Calculations on hydrolysis of the Si–O bond in the SiO₂ cluster model Si(OSiH₃)₃-OSiH₃ by H2O in aqueous solution (in neat water with 3 additional explicit waters, associative route) with B3LYP-D4/C-PCM (remark: this method missed its lab check) yield a Gibbs free energy increase at 25 °C between the two points that define the ωB97M-V barrier of 95.9 kJ mol⁻¹.

With B3LYP-D4/C-PCM, we obtain for the Al-As hydrolysis step in acidic wet etching of AlAs (modeled by the AlCl₂(H₂O)-AsH₂ cluster) with aqueous H₃O⁺ (hydrolysis in 1 M etchant with 3 extra explicit solvent waters) (remark: this method missed its lab check; the metal has fewer neighbors than in many solids, so may react far more easily than its film; the metal may hold too few waters; ωB97M-V's barriers on metals are below measured ones) a Gibbs free energy increase at 25 °C between the two points that define the ωB97M-V barrier of 26.9 kJ mol⁻¹.

Calculations on the splitting of the Ge–H bond in GeH(GeH₃)F–H (a cluster mimicking Ge) on reaction with HF under aqueous conditions (3 additional explicit H₂O, etchant at 1 mol L⁻¹, associative reaction path) with B3LYP-D4/C-PCM (remark: this method missed its lab check; ωB97M-V's barriers for Ge and SiGe are far above those from measured etch rates) yield a Gibbs free energy increase at 25 °C between the two points that define the ωB97M-V barrier of 127.6 kJ mol⁻¹.

With B3LYP-D4/C-PCM, we obtain for the aqueous cleavage of the Ga-As bond of GaCl2(H2O)-AsH2 (a cluster model of GaAs) by acid hydrolysis with H3O⁺ (3 further explicit waters, etchant at 1 mol/L, hydrolysis) (remark: this method missed its lab check; the metal has fewer neighbors than in many solids, so may react far more easily than its film; the metal may hold too few waters; ωB97M-V's barriers on metals are below measured ones) a Gibbs free energy increase at 25 °C between the two points that define the ωB97M-V barrier of 50.8 kJ mol⁻¹.

Calculations on the aqueous oxidation of the Ge-Ge bond of GeH(SiH3)2-GeH3 (a cluster model of SiGe) by peracetic acid (oxidation by a one-step mechanism, 1 mol dm⁻³ etchant, 3 explicit water molecules added) with B3LYP-D4/C-PCM (remark: this method missed its lab check; B3LYP-D4 and ωB97M-V disagree, so the saddle may be misplaced; ωB97M-V's barriers for Ge and SiGe are far above those from measured etch rates) yield a Gibbs free energy increase at 25 °C between the two points that define the ωB97M-V barrier of 121.7 kJ mol⁻¹.

With B3LYP-D4/C-PCM, we obtain for aqueous-phase Si-N cleavage by HF + H₃PO₄ in Si(NH₂)₂(OH)-NHSiH₃ (SiN cluster model) (1 M pre-complexed etchant, +3 explicit H2O, associative route) (remark: this method missed its lab check; the vibrations don't confirm a saddle; probably overstates the barrier, as another protonated group would leave first; ωB97M-V's Si-N barriers are far below those from measured etch rates) a Gibbs free energy increase at 25 °C between the two points that define the ωB97M-V barrier of 41.8 kJ mol⁻¹.

With B3LYP-D4/C-PCM, we obtain for the oxidation of the Si–Si bond in the silicon cluster model SiH(SiH₃)(OH)–SiH₃ by aqueous peracetic acid (stepwise oxidation mechanism, 3 additional explicit waters, etchant concentration 1 mol/L) (remark: this method missed its lab check) a Gibbs free energy increase at 25 °C between the two points that define the ωB97M-V barrier of 74.9 kJ mol⁻¹.

With B3LYP-D4/C-PCM, we obtain for the hydrolytic cleavage of the Si–H bond in Si(OH)F₂-H in liquid water (in neat water with 3 additional explicit waters, associative route) (remark: this method missed its lab check) a Gibbs free energy increase at 25 °C between the two points that define the ωB97M-V barrier of 78.4 kJ mol⁻¹.

With B3LYP-D4/C-PCM, we obtain for the aqueous cleavage of the Si-O bond of Si(OH)2-O in the ring Si(OH)2O(Si(OH)2O)3 (a cluster model of SiO2) by HF2⁻ (3 additional explicit H₂O, etchant at 1 mol L⁻¹, associative reaction path) (remark: this method missed its lab check) a Gibbs free energy increase at 25 °C between the two points that define the ωB97M-V barrier of 62.5 kJ mol⁻¹.

Calculations on the aqueous cleavage of the Si-B bond of SiH2(OH)-BH3⁻ (a cluster model of boron-doped silicon) by HF (direct mechanism with no adduct intermediate, 3 additional explicit waters, etchant concentration 1 mol/L) with B3LYP-D4/C-PCM (remark: this method missed its lab check) yield a Gibbs free energy increase at 25 °C between the two points that define the ωB97M-V barrier of 67.9 kJ mol⁻¹.

With B3LYP-D4/C-PCM, we obtain for F⁻-induced Si–N bond scission in Si(NH₂)F₂-NH₂ (a cluster representing silicon nitride) in water (3 additional explicit H₂O, etchant at 1 mol L⁻¹, associative reaction path) (remark: this method missed its lab check; ωB97M-V's Si-N barriers are far below those from measured etch rates) a Gibbs free energy increase at 25 °C between the two points that define the ωB97M-V barrier of 54.6 kJ mol⁻¹.

With B3LYP-D4/C-PCM, we obtain for Si–O scission in Si(OH)₃-OH by HCl(aq) (1 M pre-complexed etchant, +3 explicit H2O, associative route) (remark: this method missed its lab check) a Gibbs free energy increase at 25 °C between the two points that define the ωB97M-V barrier of 80.5 kJ mol⁻¹.

Calculations on the aqueous cleavage of the Si-O bond of Si(OSi(OH)3)(OH)2-OSi(OH)3 (a cluster model of SiO2) by OH⁻ (3 additional explicit H₂O, etchant at 1 mol L⁻¹, associative reaction path) with B3LYP-D4/C-PCM (remark: this method missed its lab check) yield a Gibbs free energy increase at 25 °C between the two points that define the ωB97M-V barrier of 70.9 kJ mol⁻¹.

With B3LYP-D4/C-PCM, we obtain for the aqueous cleavage of the Si-O bond of SiF3-OH by OH⁻ (3 further explicit waters, etchant at 1 mol/L, associative path) (remark: this method missed its lab check) a Gibbs free energy increase at 25 °C between the two points that define the ωB97M-V barrier of 69.6 kJ mol⁻¹.

With B3LYP-D4/C-PCM, we obtain for aqueous-phase scission of the silicon–germanium bond in Si(SiH₃)₂(OH)-GeH₃ (a molecular model for SiGe) by the OH⁻ ion (direct mechanism with no adduct intermediate, 3 additional explicit waters, etchant concentration 1 mol/L) (remark: this method missed its lab check; ωB97M-V's barriers for Ge and SiGe are far above those from measured etch rates) a Gibbs free energy increase at 25 °C between the two points that define the ωB97M-V barrier of 70.7 kJ mol⁻¹.

Calculations on the aqueous cleavage of the Si-O bond of Si(OSiH3)3-OH (a cluster model of SiO2) by HF with H3PO4 (3 further explicit waters, etchant at 1 mol/L, its parts already together, associative path) with B3LYP-D4/C-PCM (remark: this method missed its lab check) yield a Gibbs free energy increase at 25 °C between the two points that define the ωB97M-V barrier of 58.0 kJ mol⁻¹.

Calculations on Si–N bond rupture upon H₃PO₄ attack on the silicon nitride model compound Si(NH₂)₃-NHSi(NH₂)₃ in aqueous media (3 additional explicit H₂O, etchant at 1 mol L⁻¹, associative reaction path) with B3LYP-D4/C-PCM (remark: this method missed its lab check; probably overstates the barrier, as another protonated group would leave first; ωB97M-V's Si-N barriers are far below those from measured etch rates) yield a Gibbs free energy increase at 25 °C between the two points that define the ωB97M-V barrier of 24.9 kJ mol⁻¹.

With B3LYP-D4/C-PCM, we obtain for the aqueous cleavage of the Si-As bond of Si(OH)3-AsH2 (a cluster model of arsenic-doped silicon) by F⁻ (3 additional explicit H₂O, etchant at 1 mol L⁻¹, associative reaction path) (remark: this method missed its lab check) a Gibbs free energy increase at 25 °C between the two points that define the ωB97M-V barrier of 53.3 kJ mol⁻¹.

Calculations on the aqueous cleavage of the Hf-O bond of Hf(OH)3-OHf(OH)3 (a cluster model of HfO2) by oxalic acid (3 additional explicit water molecules, 1 M etchant, pathway in which the metal first binds the incoming group) with B3LYP-D4/C-PCM (remark: this method missed its lab check; rough, as its top isn't a saddle; the metal has fewer neighbors than in many solids, so may react far more easily than its film; the metal may hold too few waters; ωB97M-V's barriers on metals are below measured ones; forms with a further bridge, which can be much lower, were left out) yield a Gibbs free energy increase at 25 °C between the two points that define the ωB97M-V barrier of 50.6 kJ mol⁻¹.

Calculations on Si–O scission in SiH₃-OH(aq) by HF + H₃O⁺ (1 M pre-complexed etchant, +3 explicit H2O, associative route) with B3LYP-D4/C-PCM (remark: this method missed its lab check) yield a Gibbs free energy increase at 25 °C between the two points that define the ωB97M-V barrier of 47.2 kJ mol⁻¹.

With B3LYP-D4/C-PCM, we obtain for HF₂⁻-mediated Si–O bond breaking with NH₄⁺ participation in the SiO₂ model compound SiF₃-OSiH₃ in water (1 M pre-complexed etchant, +3 explicit H2O, associative route) (remark: this method missed its lab check) a Gibbs free energy increase at 25 °C between the two points that define the ωB97M-V barrier of 30.3 kJ mol⁻¹.

Calculations on the hydrolytic cleavage of the Ge-Ge bond of GeH(GeH₃)F-GeH₃ in liquid water (cluster model for Ge) (in neat water with 3 additional explicit waters, associative route) with B3LYP-D4/C-PCM (remark: this method missed its lab check; ωB97M-V's barriers for Ge and SiGe are far above those from measured etch rates) yield a Gibbs free energy increase at 25 °C between the two points that define the ωB97M-V barrier of 151.5 kJ mol⁻¹.

Calculations on hydrolysis of the Sc–N bond in the ScN cluster model Sc(OH)₂(H₂O)-NHSc(OH)₂(H₂O) by H2O in aqueous solution (hydrolytic cleavage in neat water with 3 additional explicit waters) with B3LYP-D4/C-PCM (remark: this method missed its lab check; the metal has fewer neighbors than in many solids, so may react far more easily than its film; the metal may hold too few waters; ωB97M-V's barriers on metals are below measured ones; forms with a further bridge, which can be much lower, were left out) yield a Gibbs free energy increase at 25 °C between the two points that define the ωB97M-V barrier of 52.7 kJ mol⁻¹.

Calculations on the aqueous cleavage of the Si-C bond of Si(OH)3-CH2SiH3 (a cluster model of SiC or SiCO) by F⁻ with NH4⁺ (1 M pre-complexed etchant, +3 explicit H2O, associative route) with B3LYP-D4/C-PCM (remark: this method missed its lab check) yield a Gibbs free energy increase at 25 °C between the two points that define the ωB97M-V barrier of 161.1 kJ mol⁻¹.